compound	system	functional	remark	ΔE_B(O 1s, initial state) with respect to the pristine-film O average [eV]	O 1s binding energy shift without final-state effects, relative to the same atom in the absence of the defect [eV]
non-crystalline InGaZnO4 formed by cooling at 3 kelvin per picosecond	O atom (neighbours Ga at 1.82 Å (which has 4 O), Zn at 1.98 Å (5 O), Zn at 2.03 Å (4 O), In at 2.24 Å (6 O); 2.3 Å from the defect) at an O vacancy (charge +2; the missing O was bonded to 2 Ga and 2 Zn; nearest metals Ga at 2.1 Å, Zn at 2.2 Å, Zn at 2.3 Å, Ga at 2.3 Å and In at 3.4 Å)	DFT (r2SCAN)	not checked against measurements; a learned potential made the glass; without the cell's charged background, about 0.2 eV higher per unit of positive charge; with the core hole its sign may differ	0.03	0.95